Simulation summary

[r2SCAN ΔSCF] alpha-quartz SiO2, Cu interstitial defect complexed with an Al dopant on a Si site (Cu_i–Al_Si), charge 0, atom: Cu with 4 O at 1.96 to 2.45 Å, part of the defect (remark: such values missed their lab check, which had only other elements): Cu 2p core-level shift with respect to the copper interstitial in the +1 charge state = -1.45 eV, initial-state Cu 2p binding-energy shift with respect to the Cu interstitial with charge +1 = -1.50 eV, final-state screening term in ΔEB(Cu 2p) relative to Cu_i(q = +1) = 0.05 eV
[r2SCAN ΔSCF] Cu2O (Pn-3m), Cl on O's site next to Na on Cu's site, charge +1, atom: Cu with 2 O at 1.98 to 1.99 Å and 4 Cu at 2.38 to 2.58 Å, 2.6 Å from the defect (remark: such values missed their lab check, which had only other elements): ΔBE(Cu 2p) vs. defect-free bulk = 0.27 eV, initial-state Cu 2p binding-energy shift with respect to the pristine crystal = -0.17 eV, ΔEB(Cu 2p) due to final-state effects (vs. the pristine host) = 0.44 eV
[r2SCAN ΔSCF] GaAs, S dopant on an As site complexed with a Cu dopant on a Ga site (S_As–Cu_Ga), charge -1, atom: Cu with 1 S at 2.35 Å and 3 As at 2.37 Å, part of the defect (remark: such values missed their lab check, which had only other elements; one k-point can split like atoms by about 0.3 eV): Cu 2p core-level binding energy shift relative to substitutional Cu on the Ga site in charge state -2 = 0.27 eV, initial-state Cu 2p binding-energy shift with respect to the Cu_Ga defect with charge -2 = 0.12 eV, final-state contribution to the Cu 2p core-level shift relative to Cu on the Ga site in charge state -2 = 0.15 eV
[HSE06 ΔSCF on r2SCAN geometries] m-HfO2, Cu interstitial defect complexed with a N dopant on an O site (Cu_i–N_O), charge 0, on the O site with 4 Hf at 2.14 to 2.25 Å, atom: Cu with 3 O at 1.90 to 2.40 Å, 1 N at 1.92 Å and 5 Hf at 2.56 to 2.83 Å, part of the defect (remark: such values missed their lab check, which had only other elements): Cu 2p core-level binding energy shift relative to substitutional Cu on the Hf site in charge state -3 = 3.15 eV